| Compound | Symmetry | Functional | Result |
|---|---|---|---|
| RbZnP₃O₉ | R32 | r²SCAN | calculated density 2.88 g/cc; ΔE vs. competing phases 8 meV/atom; cohesive energy per atom 5.02 eV/atom |
| Hf₂As₂S₇ | Pm | r2SCAN+rVV10 | V/N 25.2 Å³/atom |